DFT results

crystal; symmetry; theory; imaginary dielectric function ε2 (interband only) at 0.5 eV; imaginary dielectric function ε2 (interband only) at 0.75 eV; imaginary dielectric function ε2 (interband only) at 1 eV; imaginary dielectric function ε2 (interband only) at 1.25 eV; imaginary dielectric function ε2 (interband only) at 1.5 eV; imaginary dielectric function ε2 (interband only) at 2 eV
hexagonal CaPd2Al3; #191; r2SCAN; 70; 46; 29; 16; 8.6; 6.5